AuRuZn2 (P4/mmm) was studied in DFT-r2SCAN, where its average atomic basin volume of ruthenium from Bader analysis equals 16.5 Å^3, its average atomic basin volume of gold from Bader analysis equals 19.3 Å^3 and its average atomic basin volume of zinc from Bader analysis equals 10.9 Å^3. Al3Ba3In2 (P6_3/mmc) was studied in DFT-r2SCAN, where its average atomic basin volume of barium from Bader analysis equals 30.3 Å^3, its average atomic basin volume of indium from Bader analysis equals 40.7 Å^3 and its average atomic basin volume of aluminum from Bader analysis equals 25.1 Å^3. Within DFT-r2SCAN, BaCaPb (Pnma) is found to have an average atomic basin volume of barium from Bader analysis of 34.0 Å^3, an average atomic basin volume of calcium from Bader analysis of 18.0 Å^3 and an average atomic basin volume of lead from Bader analysis of 64.8 Å^3. Co3La4O9 (Pnma) was studied in r2SCAN+U, where its average atomic basin volume of lanthanum from Bader analysis equals 18.4 Å^3, its average atomic basin volume of cobalt from Bader analysis equals 9.6 Å^3 and its average atomic basin volume of oxygen from Bader analysis equals 13.2 Å^3. CaCo2La (Amm2) was studied in DFT-r2SCAN, where its average atomic basin volume of calcium from Bader analysis equals 15.6 Å^3, its average atomic basin volume of lanthanum from Bader analysis equals 27.0 Å^3 and its average atomic basin volume of cobalt from Bader analysis equals 25.6 Å^3. Within DFT-r2SCAN, IrNb2Ti (Ama2) is found to have an average atomic basin volume of titanium from Bader analysis of 10.4 Å^3, an average atomic basin volume of niobium from Bader analysis of 15.4 Å^3 and an average atomic basin volume of iridium from Bader analysis of 24.8 Å^3. Within r2SCAN+rVV10, BaSn2Te4 (I422) is found to have an average atomic basin volume of barium from Bader analysis of 28.9 Å^3, an average atomic basin volume of tin from Bader analysis of 25.9 Å^3 and an average atomic basin volume of tellurium from Bader analysis of 44.6 Å^3. Within r2SCAN+U, Ni3O16Te2Ti3 (Cm) is found to have an average atomic basin volume of nickel from Bader analysis of 8.3 Å^3, an average atomic basin volume of titanium from Bader analysis of 6.9 Å^3, an average atomic basin volume of tellurium from Bader analysis of 8.6 Å^3 and an average atomic basin volume of oxygen from Bader analysis of 13.3 Å^3. Within DFT-r2SCAN, Cu2HfSi (Cmcm) is found to have an average atomic basin volume of copper from Bader analysis of 13.7 Å^3, an average atomic basin volume of hafnium from Bader analysis of 13.7 Å^3 and an average atomic basin volume of silicon from Bader analysis of 15.7 Å^3. Within DFT-r2SCAN, Ti7Zn (I4/mmm) is found to have an average atomic basin volume of titanium from Bader analysis of 16.0 Å^3 and an average atomic basin volume of zinc from Bader analysis of 22.3 Å^3. Chevrel phase InMo6Se8 was studied in DFT-r2SCAN, where its average atomic basin volume of indium from Bader analysis equals 24.9 Å^3, its average atomic basin volume of molybdenum from Bader analysis equals 14.2 Å^3 and its average atomic basin volume of selenium from Bader analysis equals 26.9 Å^3. I5SiY4 (C2/m) was studied in r2SCAN+rVV10, where its average atomic basin volume of yttrium from Bader analysis equals 17.4 Å^3, its average atomic basin volume of silicon from Bader analysis equals 35.3 Å^3 and its average atomic basin volume of iodine from Bader analysis equals 45.2 Å^3.